First-principles data

Crystal  Case  Functional  Remark  Lowest Wiberg bond order from Co to the ligand's O  Highest Wiberg bond order from Co to the ligand's O  Wiberg bond order from Co to the ligand's OH  Minimum Co–water Wiberg bond order  Maximum Co–OH₂ Wiberg bond index
water-solvated [Co(HO2)(H2O2)(O2)(H2O)3] complex  octahedral, quintet, ligand bound by 2 O and 1 OH, protonated at O ×2 and coordinated O; ligand, in any protonation state: peroxide  ωB97M-V/SMD//B3LYP-D4 with no outer waters  a ligand is largely a radical, so the oxidation state is only formal  0.22  0.29  0.10  0.14  0.16